Q: What does PET-OMat-S (machine-learned potential) give for intermetallic CoAg3Cu2 in P3m1, no. 156?
A: The bulk modulus is 113 GPa.